Computed values

With r²SCAN+rVV10, we obtain for the reaction MoCp2H2 → C10H11Mo* + H* (by C-H scission; MoCp2H2 = bis(cyclopentadienyl)dihydridomolybdenum) on bare platinum(111) (lateral cell area: 1.07 nm²) (remark: its electronic state is in doubt) a Bader charge of the reacting Pt atom at the transition state of -0.02 e, a Bader charge of the reacting C atom at the transition state of -0.20 e and a Bader charge of the reacting H atom at the transition state of 0.12 e.